First-principles data

crystal; space group; functional; mixing energy relative to CsRbHgTe and CsKHgTe in the P4222 structure [meV/atom]
Cs2KRbHg2Te2; P4222; HSE06; 6.316